Computed values

## LiSr3IrO6 (C2/c), (001) surface, ending in Sr over O, from the bulk band edges
DFT-r2SCAN results
electron affinity: 2.21 eV

## (101) MgBeS₂ surface (I4̄2d), terminated by a half layer of S, with Mg beneath, from the bulk band edges
DFT-r2SCAN results
electron affinity: 2.93 eV

## (201̄) Sr₂Bi₂O₂Se₃ surface (C2/m), Se-terminated, with Bi beneath, from the bulk band edges
DFT-HSE06 results
electron affinity: 3.38 eV

## (310) Sr₂DyCu₂GaO₇ surface (Ima2), Cu-terminated, with SrO₂ beneath, from the bulk band edges
DFT-r2SCAN results
remark: 4f levels left out
electron affinity: 3.97 eV

## (001) In₂TiO₅ surface (Pnma), O-terminated, with O and Ti beneath, from the bulk band edges
DFT-HSE06 results
electron affinity: 4.83 eV

## (100) murdochite-type Ni₆MnO₈ surface, Ni₂MnO₄-terminated, with O beneath, from the bulk band edges
r2SCAN+U results
electron affinity: 3.63 eV

## (213̄0) hexagonal LaBr₃ surface, terminated by 2 Br, with Br and La beneath, from the bulk band edges
r2SCAN+rVV10 results
electron affinity: 3.85 eV

## BiCoSeO6 (P-31c), (10-10) surface, ending in Co (out of CoSe) over half a plane of O, half a plane of O, Se (out of CoSe) and Bi2O4, from the bulk band edges
r2SCAN+U results
electron affinity: 4.46 eV

## (101̄4) CdCN₂ surface (R3̄m), N-terminated, with CdC beneath, from the bulk band edges
DFT-HSE06 results
electron affinity: 2.44 eV

## K2MnS2 (Ibam), (130) surface, ending in K over half a plane of S and KS, from the bulk band edges
r2SCAN+rVV10 results
electron affinity: 0.03 eV

## (101) stannite CuZn₂GaS₄ surface, terminated by a half layer of Cu, with S beneath, from the bulk band edges
DFT-r2SCAN results
electron affinity: 3.80 eV

## (001) Sr₅Co₂N₄ surface (P4/ncc), terminated by 4 Sr, with 4 N beneath, from the bulk band edges
DFT-HSE06 results
remark: The ionisation energy lies outside the usual range, so it may be wrong
electron affinity: 0.94 eV

## (101̄) GaP₂O₆F surface (C2/c), PO-terminated, with GaO₄F beneath, from the bulk band edges
DFT-r2SCAN results
electron affinity: 4.72 eV

## (110) Ag₂HgSnSeS₃ surface (Cm), terminated by a half layer of Hg, with S beneath, from the bulk band edges
r2SCAN+rVV10 results
electron affinity: 5.40 eV

## (100) Rb₃AsO₄ surface (Pnma), O-terminated, with 2 Rb beneath, from the bulk band edges
DFT-r2SCAN results
electron affinity: 1.39 eV

## (010) AlVMoO₇ surface (Pnma), terminated by 2 O, with AlVMoO₃ beneath, from the bulk band edges
DFT-HSE06 results
electron affinity: 5.78 eV

## (100) spinel CdRh₂O₄ surface, terminated by a half layer of Cd, with 2 O beneath, from the bulk band edges
DFT-HSE06 results
electron affinity: 2.61 eV

## NaAlH4 (I41/a), (101) surface, ending in H over H, Al and H, from the bulk band edges
DFT-r2SCAN results
electron affinity: 2.57 eV

## (100) Cu₄FeGe₂S₇ surface (C2), CuS-terminated, with CuS and GeS beneath, from the bulk band edges
DFT-r2SCAN results
electron affinity: 4.64 eV

## (001) inverse spinel MgIn₂O₄ surface (P4₁22), terminated by a half layer of In, with O, MgInO₃, In, MgInO₃, O, In and MgInO₄ beneath, from the bulk band edges
DFT-HSE06 results
electron affinity: 4.05 eV

## (010) CuMoF₆ surface (P1̄), F-terminated, with F and F beneath, from the bulk band edges
DFT-HSE06 results
electron affinity: 5.65 eV

## (100) TiSnO₄ surface (Cmmm), O-terminated, with TiSnO₂ beneath, from the bulk band edges
DFT-HSE06 results
electron affinity: 5.92 eV

## (110) CdSb₂ surface (I4₁22), terminated by a half layer of Cd, with 2 Sb beneath, from the bulk band edges
DFT-HSE06 results
electron affinity: 4.37 eV

## (112̄0) Ni₂InSbO₆ surface (R3), O-terminated, with O, O and Ni₂InSb beneath, from the bulk band edges
DFT-HSE06 results
electron affinity: 5.13 eV